Compound & Space group & System & Method & Remark & Result \\
\hline
GeH$_3$BCl$_5$NSi & P2$_1$/m & - & r2SCAN+rVV10 & - & m$_h$* (harmonic average over directions) 2.506 m_0 \\
Ba3In2O6 & I4/mmm & +1.5% uniaxial strain along [100] & r²SCAN & - & m$_h$* (harmonic average over directions) 0.937 m_0; elastic strain energy 0.758 meV per atom; axial stress under uniaxial loading (tensile positive) 1.031 GPa \\
ordered NaBa$_{0.5}$Sr$_{0.5}$BO$_3$ & Cm & -1% biaxial strain in the (100) plane & GGA-PBEsol & doubtful & m$_h$* (harmonic average over directions) 2.143 m_0 \\
RbCNS & Pbcm & on the lattice of KCNS & DFT-LDA & doubtful & m$_h$* (harmonic average over directions) 1.443 m_0 \\
MgCoAl$_4$O$_8$ & F$\bar{4}$3m & - & GGA-PBEsol & - & m$_h$* (harmonic average over directions) 4.019 m_0; polycrystalline shear modulus in the Voigt-Reuss-Hill approximation 95.28 GPa; E$_{Hill}$ 246.2 GPa; elastic stiffness c11 274.7 GPa; elastic stiffness c12 158.7 GPa; elastic stiffness c44 132.8 GPa \\
CaHfS$_3$ & R$\bar{3}$ & - & DFT-LDA & - & m$_h$* (harmonic average over directions) 0.577 m_0 \\
K$_2$CaI$_4$ & I4/mmm & - & MS-B86bl & - & m$_h$* (harmonic average over directions) 1.749 m_0 \\
BiGaWO6 & P312 & - & MS2 & - & m$_h$* (harmonic average over directions) 0.526 m_0 \\
AmCl$_2$ & P2$_1$/c & - & GGA-PBEsol & doubtful & m$_h$* (harmonic average over directions) 3.414 m_0 \\
thortveitite-type Sc$_2$Ge$_2$O$_7$ & - & - & GGA-PBEsol & doubtful & m$_h$* (harmonic average over directions) 2.453 m_0 \\
RbKNaSb & P$\bar{6}$m2 & - & TASK & - & m$_h$* (harmonic average over directions) 1.117 m_0 \\
ordered Ga$_{0.375}$Al$_{0.625}$P$_{0.125}$As$_{0.875}$ & R3m & at 3 GPa & GGA-PBEsol & - & m$_h$* (harmonic average over directions) 0.228 m_0 \\
Pb3CdSe4 & R-3m & - & GGA-PBEsol & - & m$_h$* (harmonic average over directions) 0.205 m_0; polycrystalline shear modulus in the Voigt-Reuss-Hill approximation 23.84 GPa; E$_{Hill}$ 62.90 GPa; elastic stiffness c11 86.46 GPa; elastic stiffness c12 42.33 GPa \\
CdH$_{12}$TeO$_9$ & R3 & at 3 GPa & HSE & doubtful & m$_h$* (harmonic average over directions) 4.786 m_0 \\
Sc6YGaN8 & C2 & - & DFT-LDA & doubtful: the gap is so narrow that the bands may be inverted & m$_h$* (harmonic average over directions) 0.345 m_0 \\
Cu$_2$PbSnSeTe$_3$ & Ama2 & on the lattice of Cu2CdSnSeTe3 & GGA-PBEsol & - & m$_h$* (harmonic average over directions) 0.363 m_0 \\